According to rSCAN, iron arsenide (P63/mmc, no. 194) has a density of states within about 0.2 eV of the Fermi level of 0.923 states/eV per atom, a mean Fermi velocity of 2.887 10⁵ m/s, a spin polarisation near the Fermi level of -42.24 % and a largest spin moment on one atom of 1.749 μB. In the lab, FeAs (MnP type, Pnma) shows an ordered moment of 0.5 μB (for Fe, double-helical spin order).
At the SCAN level, Ti2Ni2GeSi (P21/m) (-1% biaxial strain in the (010) plane) (remark: doubtful: the average over energy may be far from the value at the Fermi level itself, and can even change the other way) shows a density of states within about 0.4 eV of the Fermi level of 0.489 states/eV per atom.